ScCu2Bi2O4Se2 in I4/mmm / r2SCAN+rVV10 / reflectance at 450 nm: 26 % / reflectance at 550 nm: 24 % / reflectance at 633 nm: 19 % / reflectance at 650 nm: 20 %
Sc6Si2BiSe3 in C2/m / r2SCAN / reflectance at 450 nm: 39 % / reflectance at 550 nm: 39 % / reflectance at 633 nm: 43 % / reflectance at 650 nm: 44 %
Pt3Rh3W2 in Pm / r2SCAN / reflectance at 450 nm: 64 % / reflectance at 550 nm: 60 % / reflectance at 633 nm: 60 % / reflectance at 650 nm: 60 %
Sr2ZnGa5 in Cmcm / r2SCAN / reflectance at 450 nm: 58 % / reflectance at 550 nm: 57 % / reflectance at 633 nm: 55 % / reflectance at 650 nm: 55 %
AlGa2ZnLa in I-4m2 / r2SCAN / reflectance at 450 nm: 57 % / reflectance at 550 nm: 57 % / reflectance at 633 nm: 56 % / reflectance at 650 nm: 57 %
VFeCoNi in Pmmm / r2SCAN / reflectance at 450 nm: 62 % / reflectance at 550 nm: 68 % / reflectance at 633 nm: 66 % / reflectance at 650 nm: 66 %
Al4IrEuSi2 in P4/mmm / r2SCAN / reflectance at 450 nm: 48 % / reflectance at 550 nm: 49 % / reflectance at 633 nm: 49 % / reflectance at 650 nm: 50 %
InAg9Ca2 in R-3m / r2SCAN / reflectance at 450 nm: 68 % / reflectance at 550 nm: 77 % / reflectance at 633 nm: 80 % / reflectance at 650 nm: 81 %
AuZn11In in C2/m / r2SCAN / reflectance at 450 nm: 84 % / reflectance at 550 nm: 84 % / reflectance at 633 nm: 84 % / reflectance at 650 nm: 83 %
Ca3LaAu2 in Pmc21 / r2SCAN / reflectance at 450 nm: 60 % / reflectance at 550 nm: 63 % / reflectance at 633 nm: 64 % / reflectance at 650 nm: 64 %
IrPt3Sb8 in R-3 / r2SCAN / reflectance at 450 nm: 57 % / reflectance at 550 nm: 56 % / reflectance at 633 nm: 53 % / reflectance at 650 nm: 53 %
GaV in P4/mmm / r2SCAN / reflectance at 450 nm: 53 % / reflectance at 550 nm: 50 % / reflectance at 633 nm: 48 % / reflectance at 650 nm: 48 %
Os2NdSi2 in I4/mmm / r2SCAN / reflectance at 450 nm: 37 % / reflectance at 550 nm: 38 % / reflectance at 633 nm: 40 % / reflectance at 650 nm: 41 %
Zr2TiAg2 in Cmmm / r2SCAN / reflectance at 450 nm: 64 % / reflectance at 550 nm: 64 % / reflectance at 633 nm: 62 % / reflectance at 650 nm: 61 %
Ga2MgY in P4/mmm / r2SCAN / reflectance at 450 nm: 67 % / reflectance at 550 nm: 69 % / reflectance at 633 nm: 68 % / reflectance at 650 nm: 67 %
Pt3Sr2Si5 in Ibam / r2SCAN / reflectance at 450 nm: 42 % / reflectance at 550 nm: 46 % / reflectance at 633 nm: 50 % / reflectance at 650 nm: 51 %